DFT (PBE) run on BaSnN₃ in Pm3̄m, at 6 GPa finished: lowest optical phonon at the zone centre (negative if imaginary) = 122.2 cm⁻¹
SevenNet-0 (machine-learned potential) run on Ta₂NbN₃ in P6̄ finished: lowest optical phonon at the zone centre (negative if imaginary) = 94.86 cm⁻¹
DFT (PBEsol) run on scheelite-type sodium rhenate(VII) finished: lowest optical phonon at the zone centre (negative if imaginary) = 75.43 cm⁻¹, mean electronic relative permittivity = 3.088, long-wavelength refractive index (mean over directions) = 1.757, birefringence (extraordinary less ordinary index) = 0.081
MACE-MPA-0 (machine-learned potential) run on hexagonal lanthanum sesquioxide in P3̄m1, +3% uniaxial deformation along [112̄0] finished: lowest optical phonon at the zone centre (negative if imaginary) = 91.13 cm⁻¹
GFN1-xTB (tight binding) run on Al₅P₄As in R3m finished: lowest optical phonon at the zone centre (negative if imaginary) = 51.12 cm⁻¹
DFT (PBE) run on NaCl-type hafnium(IV) carbide, biaxial ε_∥ = -0.5%, (001) plane finished: lowest optical phonon at the zone centre (negative if imaginary) = 418.2 cm⁻¹
MACE-MPA-0 (machine-learned potential) run on AgAlMo₂O₈ in P2 finished: lowest optical phonon at the zone centre (negative if imaginary) = -45.29 cm⁻¹
r2SCAN+rVV10 run on 1T-hafnium(IV) selenide finished: lowest optical phonon at the zone centre (negative if imaginary) = 105.1 cm⁻¹